Calculated properties

| formula | case | functional | remark | result |
|---|---|---|---|---|
| Ge substituting for Si at the type-A CoSi2(111)/Si(111) interface | impurity sheet density 1.95×10¹⁴ cm⁻² | DFT-r2SCAN | the contact is strongly strained; an idealized interface; this method failed its lab check | ΔE (substituting for Si in bulk CoSi2, relative to the main interface site) 0.65 eV |
| substitutional Ge on the Si site at the NiSi(010)/Si(001) interface | impurity sheet density 1.69×10¹⁴ cm⁻² | DFT-HSE06 | an idealized interface; the same calculation in r2SCAN failed its lab check | site energy w.r.t. the main interface site (substitutional, bulk-like Si) 0.04 eV; E_rel (substitutional, Si atomic layer 3, main interface site = 0) 0.01 eV; energy of the substitutional solute in the first atomic layer on the Si side, relative to the primary interface site 0.00 eV; ΔE (substituting for Si in bulk NiSi, relative to the main interface site) 0.41 eV |
| Bi in place of As or P at the interface of In0.5Ga0.5As on InP(001) | 1.43×10¹⁴ per cm² | DFT-HSE06 | - | ΔE (substituting for P in bulk InP, relative to the main interface site) 0.07 eV; site energy when replacing phosphorus in the second atomic layer of InP, with the main interface site taken as zero 0.03 eV; energy on the As site in the first atomic layer of In0.5Ga0.5As relative to the main interface site 0.00 eV; ΔE (substituting for As in bulk In0.5Ga0.5As, relative to the main interface site) -0.04 eV |
| Ga in place of Si at the interface of PtSi(001) on Si(001) | 0.84×10¹⁴ per cm² | DFT-HSE06 | an idealized interface; the same calculation in r2SCAN failed its lab check | site energy w.r.t. the main interface site (substitutional, bulk-like Si) 1.47 eV; E_rel (substitutional, Si atomic layer 3, main interface site = 0) 1.01 eV; site energy when replacing silicon in the second atomic layer of PtSi, with the main interface site taken as zero 0.00 eV; energy difference ΔE when replacing Si in the fourth PtSi atomic layer, measured from the main interface site -0.02 eV; ΔE (substituting for Si in bulk PtSi, relative to the main interface site) -0.06 eV |
| interfacial Al occupying an Ge-or-Si site in the NiSi0.5Ge0.5(10-1)/Si0.5Ge0.5(111) contact | impurity sheet density 1.88×10¹⁴ cm⁻² | DFT-HSE06 | a nearly equal site gives another shift; an idealized interface; the same calculation in r2SCAN failed its lab check | ΔE (substituting for Si in bulk Si0.5Ge0.5, relative to the main interface site) 1.38 eV; site energy for Si-site substitution in the third atomic plane of Si0.5Ge0.5 (referenced to the main interfacial site) 1.19 eV; energy on the Si site in the first atomic layer of NiSi0.5Ge0.5 relative to the main interface site -0.01 eV; site energy when replacing germanium in the second atomic layer of NiSi0.5Ge0.5, with the main interface site taken as zero 0.00 eV; ΔE (substituting for Ge in bulk NiSi0.5Ge0.5, relative to the main interface site) 0.07 eV |
| Pt(001) contact on GaAs(001) with Ga replaced by Ge at the interface | impurity sheet density 1.56×10¹⁴ cm⁻² | DFT-r2SCAN | an idealized interface; this method failed its lab check on Si and Ge | ΔE (substituting for Ga in bulk GaAs, relative to the main interface site) 1.22 eV; dopant energy when replacing gallium in the seventh atomic layer on the GaAs side, referenced to the principal interface site 0.95 eV; site energy for Ga-site substitution in the third atomic plane of GaAs (referenced to the main interfacial site) 0.37 eV; energy on the Ga site in the first atomic layer of GaAs relative to the main interface site 0.00 eV |
| hydrogen interstitial at the interface between Al0.5Ga0.5As and the GaAs(001) substrate | impurity sheet density 1.56×10¹⁴ cm⁻² | DFT-HSE06 | - | energy of an interstitial in bulk GaAs relative to the main interface site 0.07 eV; energy at an interstitial site in the interface with respect to the main interfacial site 0.00 eV; energy of an interstitial in bulk Al0.5Ga0.5As relative to the main interface site -0.07 eV |
| Si in place of Ga at the interface of Pt(001) on GaAs(001) | 1.56×10¹⁴ per cm² | DFT-r2SCAN | a lone dopant may differ; an idealized interface; this method failed its lab check on Si and Ge | ΔE (substituting for Ga in bulk GaAs, relative to the main interface site) 1.85 eV; dopant energy when replacing gallium in the seventh atomic layer on the GaAs side, referenced to the principal interface site 1.48 eV; site energy for Ga-site substitution in the third atomic plane of GaAs (referenced to the main interfacial site) 0.87 eV; energy on the Ga site in the first atomic layer of GaAs relative to the main interface site 0.00 eV |
| interstitial Cu at the GaP/Si(001) interface | impurity sheet density 1.69×10¹⁴ cm⁻² | DFT-HSE06 | - | interstitial energy in the silicon interior with respect to the main interface site -0.01 eV; energy at an interstitial site in the interface with respect to the main interfacial site 0.00 eV; energy of the substitutional solute in the first atomic layer on the Si side, relative to the primary interface site 0.35 eV; energy of an interstitial in bulk GaP relative to the main interface site 0.68 eV |
| substitutional Sb on the Si site at the ScSi(010)/Si(001) interface | impurity sheet density 1.69×10¹⁴ cm⁻² | DFT-HSE06 | a lone dopant may differ; an idealized interface; the same calculation in r2SCAN failed its lab check | site energy w.r.t. the main interface site (substitutional, bulk-like Si) 1.24 eV; E_rel (substitutional, Si atomic layer 3, main interface site = 0) 1.30 eV; energy of the substitutional solute in the first atomic layer on the Si side, relative to the primary interface site 0.00 eV; ΔE (substituting for Si in bulk ScSi, relative to the main interface site) 0.44 eV |
| N substituting for Si at the Si(110)/SiO2 interface (abrupt model) | impurity sheet density 1.59×10¹⁴ cm⁻² | DFT-r2SCAN | another sort of site lies lower; energies inside the oxide are probably several eV too high; an idealized interface; this method failed its lab check | site energy w.r.t. the main interface site (substitutional, bulk-like Si) 2.19 eV; interstitial energy in the silicon interior with respect to the main interface site 1.90 eV; E(Si site, 5th atomic layer of Si) − E(main interface site) 2.16 eV; E_rel (substitutional, Si atomic layer 3, main interface site = 0) 2.00 eV; energy of the substitutional solute in the first atomic layer on the Si side, relative to the primary interface site 0.00 eV; ΔE (substituting for Si in bulk SiO2, relative to the main interface site) 12.86 eV |
| substitutional S on the Ge/Si site at the C49-TiSi2(010)/Si0.5Ge0.5(001) interface | impurity sheet density 1.62×10¹⁴ cm⁻² | DFT-r2SCAN | a nearly equal site gives another shift; a lone dopant may differ; an idealized interface; this method failed its lab check | −E_seg for a dopant on the Si site in bulk C49-TiSi2, with E_seg = E(main interface site) − E(bulk) 2.52 eV |
| Cd-on-Al or Cd-on-Ga substitutional defect at the interface of Al0.25Ga0.75N on (0001) GaN | impurity sheet density 2.85×10¹⁴ cm⁻² | DFT-r2SCAN | - | ΔE (substituting for Ga in bulk GaN, relative to the main interface site) 0.02 eV; ΔE vs. main interface site (replacing Ga, GaN atomic layer 5) 0.02 eV; site energy for Ga-site substitution in the third atomic plane of GaN (referenced to the main interfacial site) 0.02 eV; energy on the Ga site in the first atomic layer of GaN relative to the main interface site 0.00 eV; site energy when replacing gallium in the second atomic layer of Al0.25Ga0.75N, with the main interface site taken as zero 0.01 eV; ΔE (substituting for Al in bulk Al0.25Ga0.75N, relative to the main interface site) 0.14 eV |
| substitutional S on the Ge site at the NiGe(010)/Ge(001) interface | impurity sheet density 1.55×10¹⁴ cm⁻² | DFT-r2SCAN | an idealized interface; this method failed its lab check | site energy when replacing germanium in the second atomic layer of NiGe, with the main interface site taken as zero 0.17 eV; ΔE (substituting for Ge in bulk NiGe, relative to the main interface site) 0.69 eV |
| Ni_i at the SiO2/Si(001) interface (interface model with a dimer) | impurity sheet density 1.69×10¹⁴ cm⁻² | DFT-r2SCAN | another sort of site lies lower; energies inside the oxide are probably several eV too high; an idealized interface; this method failed its lab check | interstitial energy in the silicon interior with respect to the main interface site 0.22 eV; energy at an interstitial site in the interface with respect to the main interfacial site 0.00 eV; relative energy of the impurity substituting for O at the interface, referenced to the main interface site -0.27 eV; energy of an interstitial in bulk SiO2 relative to the main interface site 3.05 eV; ΔE (substituting for O in bulk SiO2, relative to the main interface site) 1.86 eV |
| substitutional C on the Ge/Si site at the C49-TiSi2(010)/Si0.5Ge0.5(001) interface | impurity sheet density 1.62×10¹⁴ cm⁻² | DFT-r2SCAN | another sort of site lies lower; a lone dopant may differ; an idealized interface; this method failed its lab check | energy at an interstitial site in the interface with respect to the main interfacial site -0.65 eV; ΔE (Si-substitutional, 1st atomic layer of C49-TiSi2, vs. main interface site) 0.00 eV; −E_seg for a dopant on the Si site in bulk C49-TiSi2, with E_seg = E(main interface site) − E(bulk) 0.75 eV; E(interstitial, C49-TiSi2 interior) − E(main interface site) 0.95 eV |
| F interstitial at the rough Si(001)/SiO2 interface | impurity sheet density 1.69×10¹⁴ cm⁻² | DFT-r2SCAN | another sort of site lies lower; energies inside the insulator are largely the cost of charging the slab; a lone dopant may differ; an idealized interface; this method failed its lab check | interstitial energy in the silicon interior with respect to the main interface site 1.75 eV; energy at an interstitial site in the interface with respect to the main interfacial site 0.00 eV; relative energy of the impurity substituting for O at the interface, referenced to the main interface site -0.16 eV; energy of an interstitial in bulk SiO2 relative to the main interface site 2.65 eV; ΔE (substituting for O in bulk SiO2, relative to the main interface site) 1.15 eV |
| P substituting for Si at the Si(001)/SiO2 interface (graded model) | impurity sheet density 1.69×10¹⁴ cm⁻² | DFT-r2SCAN | energies inside the oxide are probably several eV too high; an idealized interface; this method failed its lab check | site energy w.r.t. the main interface site (substitutional, bulk-like Si) 0.16 eV; energy at the substitutional site in the sixth Si atomic layer relative to the main interface site 0.20 eV; E_rel (substitutional, Si atomic layer 3, main interface site = 0) 0.11 eV; energy difference ΔE (substitutional site in the 2nd Si atomic plane minus main interfacial site) 0.00 eV; energy of the substitutional solute in the first atomic layer on the Si side, relative to the primary interface site 1.34 eV; ΔE (substituting for Si in bulk SiO2, relative to the main interface site) 4.79 eV |
| Cl in an interstitial site at the interface between Er3Si5(0001) and the Si(111) substrate | impurity sheet density 1.3×10¹⁴ cm⁻² | DFT-HSE06 | another sort of site lies lower; a lone dopant may differ; an idealized interface; the same calculation in r2SCAN failed its lab check | interstitial energy in the silicon interior with respect to the main interface site 3.19 eV; energy at an interstitial site in the interface with respect to the main interfacial site 0.00 eV; energy of an interstitial in bulk Er3Si5 relative to the main interface site 0.89 eV |
| tin replacing silicon at the interface between NiSi2(001) and Si(001) | impurity sheet density 1.69×10¹⁴ cm⁻² | DFT-r2SCAN | an idealized interface; this method failed its lab check | ΔE (substituting for Si in bulk NiSi2, relative to the main interface site) 0.80 eV |
| interfacial Si_In in TiN(001)/InP(001) | impurity sheet density 1.43×10¹⁴ cm⁻² | DFT-r2SCAN | an idealized interface; this method failed its lab check on Si and Ge | E(In site, 6th atomic layer of InP) − E(main interface site) 0.50 eV; energy difference ΔE when replacing In in the fourth InP atomic layer, measured from the main interface site 0.00 eV; site energy when replacing indium in the second atomic layer of InP, with the main interface site taken as zero 0.27 eV |
| tin replacing silicon at the interface between NiSi(001) and Si(001) | impurity sheet density 1.12×10¹⁴ cm⁻² | DFT-HSE06 | the contact is strongly strained; an idealized interface; the same calculation in r2SCAN failed its lab check | site energy w.r.t. the main interface site (substitutional, bulk-like Si) 0.66 eV; E_rel (substitutional, Si atomic layer 3, main interface site = 0) 0.32 eV; energy of the substitutional solute in the first atomic layer on the Si side, relative to the primary interface site 0.00 eV; ΔE (substituting for Si in bulk NiSi, relative to the main interface site) 1.10 eV |
| substitutional Pt on the Ti site at the C49-TiSi2(010)/Si(001) interface | impurity sheet density 1.69×10¹⁴ cm⁻² | DFT-r2SCAN | another sort of site lies lower; the contact is strongly strained; an idealized interface; this method failed its lab check | site energy w.r.t. the main interface site (substitutional, bulk-like Si) 1.60 eV; energy of the substitutional solute in the first atomic layer on the Si side, relative to the primary interface site -0.41 eV; relative energy of the impurity substituting for Ti at the interface, referenced to the main interface site 0.00 eV; substitutional impurity energy on the Ti site in the second atomic layer of C49-TiSi2, relative to the main interface site 0.22 eV; −E_seg for a dopant on the Ti site in bulk C49-TiSi2, with E_seg = E(main interface site) − E(bulk) 2.68 eV; −E_seg for a dopant on the Si site in bulk C49-TiSi2, with E_seg = E(main interface site) − E(bulk) 0.98 eV |
| F as an interstitial at the interface of GaP on Si(001) | 1.69×10¹⁴ per cm² | DFT-r2SCAN | - | interstitial energy in the silicon interior with respect to the main interface site 0.46 eV; energy at an interstitial site in the interface with respect to the main interfacial site 0.00 eV; energy of an interstitial in bulk GaP relative to the main interface site 0.53 eV |